Calculated properties

In4Se3S, 2D sheet / SCAN (remark: doubtful) / ionization energy: 6.23 eV
Al2SeS, 2D sheet / DFT-PBE / ionization energy: 5.28 eV
Sn2PNCl2, 2D sheet / r²SCAN+SOC (remark: doubtful) / ionization energy: 5.96 eV
SnBi2Te4, 2D sheet / DFT (r2SCAN) / ionization energy: 5.27 eV
In2Ga4Se3S3, 2D sheet, uniaxial Δa/a_0 = +3%, with a the shortest lattice vector / DFT-PBE (remark: doubtful) / ionization energy: 5.94 eV
GaGe2SbS5, 2D sheet, lattice fixed to that of ScGe2SbS5 / DFT-PBEsol (remark: doubtful) / ionization energy: 5.78 eV
Ge2MoCrTe6, sheet, +2% uniaxial strain in its plane, at right angles to a shortest lattice vector, other dimensions held / rVV10 / ionization energy: 5.17 eV
HfSSe, 2D sheet / PW91 / ionization energy: 5.89 eV
SbInSe2Te, sheet / DFT-PBE / ionization energy: 5.22 eV
ZrNBr, sheet, +1% biaxial strain in its plane / DFT-PBEsol / ionization energy: 6.41 eV
WSSe, 2D sheet, in-plane strain: +0.5%, biaxial / HSE06@PBE / ionization energy: 5.55 eV
MoSeTe, 2D sheet / DFT (LDA) / ionization energy: 5.31 eV